Computed values

rhombohedral LiPuNS in R-3m, No. 166
functional: r²SCAN
nearest-neighbour Pu–N distance: 2.24 Å
nearest-neighbour Li–S distance: 2.38 Å

Ag3CoF7 in P1
functional: r2SCAN+U
nearest-neighbour Co–F distance: 1.84 Å
nearest-neighbour Ag–F distance: 2.09 Å

orthorhombic URuSi in Pnma, No. 62
functional: r²SCAN
nearest-neighbour Ru–Si distance: 2.44 Å
nearest-neighbour U–Ru distance: 2.93 Å

rhombohedral KTeF6 in R-3m, No. 166
functional: r²SCAN
nearest-neighbour Te–F distance: 1.96 Å
nearest-neighbour K–F distance: 2.86 Å

orthorhombic ordered Ba0.25Sr0.75 in Immm, No. 71
functional: r²SCAN
nearest-neighbour Ba–Sr distance: 4.21 Å
shortest Sr–Sr bond length: 4.21 Å

monoclinic CsSrNpBr6 in Cc, No. 9
functional: r2SCAN+rVV10
nearest-neighbour Np–Br distance: 2.89 Å
nearest-neighbour Sr–Br distance: 3.06 Å
nearest-neighbour Cs–Br distance: 3.47 Å

Rb8I3Cl4 in C2/m
functional: r2SCAN+rVV10
nearest-neighbour Rb–Cl distance: 3.32 Å
nearest-neighbour Rb–I distance: 3.47 Å

tetragonal Ca5Ge2P in I4/mcm, No. 140
functional: r²SCAN
shortest Ge–Ge bond length: 2.58 Å
nearest-neighbour Ca–Ge distance: 3.05 Å
nearest-neighbour Ca–P distance: 3.20 Å

triclinic C31H24N9O in P1, No. 1
functional: r2SCAN+rVV10
nearest-neighbour C–H distance: 1.08 Å
nearest-neighbour C–N distance: 1.16 Å
shortest C–C bond length: 1.36 Å
nearest-neighbour C–O distance: 1.42 Å

monoclinic Ca2La3N4 in C2/m, No. 12
functional: r²SCAN
nearest-neighbour La–N distance: 2.44 Å
nearest-neighbour Ca–N distance: 2.47 Å

tetragonal LaZnGe in I41md, No. 109
functional: r²SCAN
nearest-neighbour Zn–Ge distance: 2.47 Å
nearest-neighbour La–Ge distance: 3.29 Å

tetragonal Ba5Sn2Bi in I4/mcm, No. 140
functional: r²SCAN
shortest Sn–Sn bond length: 3.02 Å
nearest-neighbour Ba–Sn distance: 3.61 Å
nearest-neighbour Ba–Bi distance: 3.83 Å

cubic Ca6Si2N in Fm-3m, No. 225
functional: r²SCAN
nearest-neighbour Ca–N distance: 2.32 Å
nearest-neighbour Ca–Si distance: 3.40 Å

cubic Ba2Ru3O9 in I23, No. 197
functional: r²SCAN
nearest-neighbour Ru–O distance: 1.95 Å
nearest-neighbour Ba–O distance: 2.64 Å

RbBaFeH6 in F-43m
functional: r²SCAN
nearest-neighbour Fe–H distance: 1.60 Å
nearest-neighbour Ba–H distance: 2.87 Å
nearest-neighbour Rb–H distance: 2.87 Å

rhombohedral YNb6Cl18 in R-3, No. 148
functional: r2SCAN+rVV10
nearest-neighbour Nb–Cl distance: 2.44 Å
nearest-neighbour Y–Cl distance: 2.64 Å

orthorhombic Tl2PuS2Cl2 in Cmcm, No. 63
functional: r2SCAN+rVV10
nearest-neighbour Pu–S distance: 2.62 Å
nearest-neighbour Pu–Cl distance: 2.63 Å
nearest-neighbour Tl–S distance: 3.10 Å

orthorhombic Ca5P3 in Pnma, No. 62
functional: r2SCAN+rVV10
nearest-neighbour Ca–P distance: 2.77 Å

Ba6AsN in C2/m
functional: r2SCAN+rVV10
nearest-neighbour Ba–N distance: 2.76 Å
nearest-neighbour Ba–As distance: 3.22 Å

orthorhombic Pu2N2F7 in Cmmm, No. 65
functional: r2SCAN+rVV10
shortest N–N bond length: 1.10 Å
nearest-neighbour Pu–F distance: 2.26 Å

Ca3Pt6Si2 in Im-3m
functional: r²SCAN
nearest-neighbour Pt–Si distance: 2.49 Å
nearest-neighbour Ca–Pt distance: 2.94 Å

CrH2Br6 in C2/c
functional: r2SCAN+U+rVV10
nearest-neighbour H–Br distance: 1.44 Å
nearest-neighbour Cr–Br distance: 2.48 Å

monoclinic Cs2UMo3O12 in P2/c, No. 13
functional: r2SCAN+U
nearest-neighbour Mo–O distance: 1.82 Å
nearest-neighbour U–O distance: 2.03 Å
nearest-neighbour Cs–O distance: 3.21 Å

Cr2MnAl in F-43m
functional: r²SCAN
nearest-neighbour Cr–Al distance: 2.64 Å
nearest-neighbour Cr–Mn distance: 2.64 Å